DFT results

When MoRuGe2 (P21, monoclinic) is calculated with PET-OMat-S (machine-learned potential), the formation energy from the elements is -0.2 eV atom⁻¹. When ScIn3Al2N6 (P3m1, trigonal) is calculated with DFT (PBEsol), the unit-cell edge length a is 3.384 Å and the lattice parameter c is 16.42 Å. When HfTiAs2Br2 (Pm, monoclinic) is calculated with DFT (LDA), the CBM effective mass is 0.92 mₑ. When the (110) surface of V2N (I41/amd) (4.2 Å film) is calculated with DFT (PBEsol), the average DOS within approximately ±0.2 eV of the Fermi level is 1.172 states/eV per atom. When KLiTa2O6 (C2, monoclinic) is calculated with SevenNet-l3i5 (machine-learned potential), the cell volume per atom is 14 A^3/atom. When a Sb-for-Ge substitution (Sb_Ge) in Ge3N4 (I-43d, cubic) (1 in 12) is calculated with DFT (r2SCAN) (remark: doubtful: it includes the strain energy of another functional's geometry), the energy of substitution is 3.4 eV. We ran DFT (PBE) on WVO4 (Cmmm) and found that its unit-cell edge length a is 6.644 Å, its cell length b is 6.853 Å, its lattice parameter c is 2.862 Å, its volumetric mass density is 7.614 g/cm3, its mean NN distance is 1.966 Å and its shortest interatomic distance d_min is 1.942 Å. We ran PW91 on Sn substituting for Sb (site 4 of 5) in In2Ga4AsSb5 (Pm) (10% Sn) and found that its average DOS within approximately ±0.4 eV of the Fermi level is 0.120 states/eV per atom.